Simulation summary

According to optB86b-vdW, hexagonal YAlO3 (P63/mmc) has an energy of formation of -3.45 eV per atom. In experiments on YAlO3 (perovskite, Pnma), the formation enthalpy is -1813.4 kJ/mol (298 K).

According to DD-r²SCANH with spin-orbit coupling, defect chalcopyrite Al2ZnTe4 has an excess of the least direct gap over the band gap by DD-r2SCANH of 0.15 eV.

At the r²SCAN level, IrCaNaH6 (F-43m) shows a calculated band gap of 3.82 eV.

According to r²SCAN, Nb2LiS4 (P-3m1) has an energy of formation of -1.38 eV per atom.

According to HSE06, As2Se2S (Cm) has a calculated band gap of 0.63 eV. In the lab, As2Se2S (amorphous) shows an optical gap of 1.62 eV (298 K, glass; edge at 15% transmission, 0.178 cm thick (absorption about 8 cm-1), optical transmission).

According to HSEsol, CdSe (P4/nmm) has a calculated least direct gap of 1.65 eV and a density of 6.39 g/cm³. Experiment gives CdSe (hexagonal, P63mc) a density of 5.672 g/cm³ (single crystal). Experiment gives CdSe (α, P63mc) a band gap of 1.74 eV (298 K).

At the r²SCAN+rVV10 level, 4H-CdI2 shows a net moment of 0.00 μB per atom.

At the r²SCAN+U level, GaFeCoO4 (P4122) shows a density of 5.62 g/cm³ and an energy above competing phases of 21 meV/atom.

According to HSE06, cinnabar-type HgSe (P3121) has a calculated least direct gap of 1.81 eV. Measurements on HgSe (F-43m) find a band gap of 0.0 eV (zero-gap material).

According to r²SCAN, YAs2P3 (P21/m) has a volume of 21.7 Å³ per atom.

At the r²SCAN level, Ni2Rb7F11 (I4/mmm) shows a calculated least direct gap of 3.34 eV.

At the r²SCAN level, Bi2Pd2Pr (P4/nmm) shows a volume of 24.7 Å³ per atom.